Calculated properties

| crystal | space group | case | theory | remark | result | lab value |
|---|---|---|---|---|---|---|
| Sn2Ge3Te5 | No. 12 | biaxial ε_∥ = +1.5%, (001) plane | MACE-MPA-0 (machine-learned potential) | - | energy relative to the unstrained cell 3.156 meV/atom; mean in-plane stress, positive in tension 1.142 GPa | - |
| Mg4SSeTe2 | No. 38 | - | PET-OMAD-S (machine-learned potential) | - | bulk modulus 41 GPa | - |
| Pb3ZrTi2O9 | P4mm | - | DFT-PBE | - | lattice constant a 3.924 Å; lattice constant c 14.00 Å; density 7.341 g/cm³; mean distance to the nearest neighbour 2.038 Å; shortest distance from Zr to its first shell of neighbours 1.934 Å; longest distance from Zr to its first shell of neighbours 2.073 Å | - |
| PbZnSeTe | P3m1 | - | DFT-PBE | - | lowest optical phonon at the zone centre (negative if imaginary) 22.32 cm⁻¹ | - |
| MoWO6 | No. 4 | - | PET-OMAD-S (machine-learned potential) | - | shear modulus (Hill average) 45.70 GPa; Young's modulus (Hill average) 110.8 GPa; Poisson's ratio (Hill average) 0.212; longitudinal speed of sound in a polycrystal 4.687 km/s; transverse speed of sound in a polycrystal 2.833 km/s; elastic Debye temperature 389.7 K | - |
| Ta2Hf4CN5 | No. 164 | - | PW91 | - | density of states within about 0.4 eV of the Fermi level 0.246 states/eV per atom | - |
| Pb2TiSnO6 | P4/mmm | at 5 GPa | DFT-PBE | - | volume 12.9 Å³/atom | - |
| MoWSe4 | - | ultrathin sheet, +1% equibiaxial in-plane strain | GLLB-SC | - | mean electron mass 0.41 m_e | - |
| Mo2S3Se | No. 156 | - | PBE+D3(BJ) | - | volume 17.9 Å³/atom | - |
| GaInSb2 | No. 156 | +2% [1-100] uniaxial strain, lateral dimensions fixed | DFT-PBE | - | calculated band gap 0.00 eV | unstrained Ga0.5In0.5Sb (alloy, F-43m): band gap 0.43 eV |
| LiBa2ReO6 | Fm-3m | on the lattice of LiSr2ReO6 | DFT-PBEsol | - | Poisson's ratio (Hill average) 0.299; longitudinal speed of sound in a polycrystal 5.537 km/s; transverse speed of sound in a polycrystal 2.963 km/s; elastic Debye temperature 431.5 K | - |
| AlZr | P-6m2 | - | DFT-r2SCAN | - | density of states within about 0.2 eV of the Fermi level 1.095 states/eV per atom | - |
| B2 AlNi | No. 221 | under uniaxial strain of -1.6% in the [001] direction | PET-OMat-S (machine-learned potential) | - | lowest optical phonon at the zone centre (negative if imaginary) 293.9 cm⁻¹ | - |
| MgHgPtGd | No. 216 | - | DFT-PBE | - | net moment 1.79 μB/atom | - |
| TiZrGe2 | No. 31 | at the lattice parameters of ZrTiSi2 | DFT-PBE | - | mean distance to the nearest neighbour 2.579 Å; mean distance from the Ge site to its 9 nearest neighbours 2.675 Å | - |
| Pd3PtSiGe3 | No. 6 | biaxial ε_∥ = +1%, (001) plane | MS2 | - | density of states within about 0.2 eV of the Fermi level 0.255 states/eV per atom | - |
| Fe3Si | No. 221 | - | SevenNet-l3i5 (machine-learned potential) | without LO-TO splitting | top optical phonon 330 cm-1 | - |
| ZrPbCO | No. 156 | - | DFT (LDA) | doubtful: it includes the strain energy of another functional's geometry | energy of formation -0.62 eV/atom | - |
| Mn4GaAlB4 | C2/m | +1.5% biaxial strain in the (010) plane | DFT-PBE | - | density of states within about 0.2 eV of the Fermi level 0.559 states/eV per atom; spin polarisation near the Fermi level 22.63 %; largest spin moment on one atom 0.484 μB; energy relative to the unstrained cell 5.506 meV/atom; mean in-plane stress, positive in tension 6.794 GPa | - |
| Sn3TiS3Se5 | No. 156 | (0001)-plane biaxial strain: +1%, cell clamped out of plane | PBE+D3(BJ) | - | mean distance to the nearest neighbour 2.627 Å; shortest distance from Sn to its first shell of neighbours 2.609 Å; longest distance from Sn to its first shell of neighbours 2.705 Å | - |
| TaLiTeO6 | No. 74 | at the lattice parameters of LiBiTeO6 | DFT-r2SCAN | - | calculated smallest direct gap 3.357 eV | - |
| MoWS3Te | No. 156 | - | PET-OMat-S+D3(BJ) (machine-learned potential) | - | lowest optical phonon at the zone centre (negative if imaginary) 30.02 cm⁻¹ | - |
| Mn2YSb2 | No. 164 | - | PET-OMat-S (machine-learned potential) | - | elastic constant C44 1.52 GPa; Poisson's ratio (Hill average) 0.420 | - |
| AgHF2 | No. 166 | - | PBE+SOC | - | calculated smallest direct gap 1.424 eV | - |